Computed values

| Formula | System | Theory | Remark | Result |
|---|---|---|---|---|
| reaction Ru(EtCp)(dmpd)* → Ru(EtCp)* + dmpd* on Ru(0001) precovered with 10.1 H per nm² | 1.59 nm² cell, dmpd: 2,4-dimethylpentadienyl | optB88-vdW//rev-vdW-DF2 | the same calculation in rev-vdW-DF2 missed its lab check on clean surfaces' barriers; the search may have missed a lower arrangement of the layer; only an estimate, as no saddle converged; the clean surface's value is doubtful; further bonds break past the saddle | transition-state destabilisation relative to the clean surface, both energies referenced to the gas (positive = less stable) 0.05 eV |
| gas-phase ion-pair dissociation e⁻ + MoClBr → MoCl⁺ + Br⁻ + e⁻ | - | B2GP-PLYP-D3(BJ)//ωB97X-D3(BJ) | not checked against measurements | thermochemical threshold E_th(0 K) 8.19 eV |